Calculated properties

Within DFT (r2SCAN), Ga<sub>3</sub>Fe<sub>2</sub> (space group #164) is found to have a lowest optical phonon at the zone centre (negative if imaginary) of 84.87 cm⁻¹.

Within SevenNet-l3i5 (machine-learned potential), ordered In<sub>0.625</sub>Ga<sub>0.375</sub>As (space group #6) is found to have a lowest optical phonon at the zone centre (negative if imaginary) of 45.47 cm⁻¹.

LaYH2I4 (space group C2/m) was studied in PET-OMat-S+D3(BJ) (machine-learned potential), where its lowest optical phonon at the zone centre (negative if imaginary) equals 17.99 cm⁻¹.

C<sub>5</sub>H<sub>10</sub>N<sub>2</sub>Se<sub>2</sub> (space group #15) was studied in rVV10, where its lowest optical phonon at the zone centre (negative if imaginary) equals 14.77 cm⁻¹.

GaRhLi<sub>2</sub> (space group #216) (+2.4% biaxial strain in the (001) plane) was studied in DFT (r2SCAN), where its lowest optical phonon at the zone centre (negative if imaginary) equals 163.9 cm⁻¹.

Within SevenNet-0 (machine-learned potential), Zn<sub>3</sub>Cd<sub>2</sub>Se<sub>3</sub>Te<sub>2</sub> (space group #160) is found to have a lowest optical phonon at the zone centre (negative if imaginary) of 25.63 cm⁻¹.

Within PET-OMat-S (machine-learned potential), MoP (space group #194) is found to have a lowest optical phonon at the zone centre (negative if imaginary) of 164.4 cm⁻¹.

Within DFT-PBEsol, intermetallic URhGa₅ (space group P4/mmm) (+2.4% uniaxial strain along [100]) is found to have a lowest optical phonon at the zone centre (negative if imaginary) of 95.96 cm⁻¹.

Cu<sub>3</sub>RhLa<sub>4</sub> (space group #25) was studied in DFT-PBEsol, where its lowest optical phonon at the zone centre (negative if imaginary) equals 33.50 cm⁻¹.

PbNi<sub>5</sub>Ge (space group #123) was studied in DFT (r2SCAN), where its lowest optical phonon at the zone centre (negative if imaginary) equals 91.13 cm⁻¹.

Within PET-OMat-S (machine-learned potential), IrNiCu5 (space group Cm) is found to have a lowest optical phonon at the zone centre (negative if imaginary) of 83.83 cm⁻¹.

C<sub>7</sub>H<sub>9</sub>N (space group #15) was studied in r2SCAN+D3(BJ), where its lowest optical phonon at the zone centre (negative if imaginary) equals 33.12 cm⁻¹.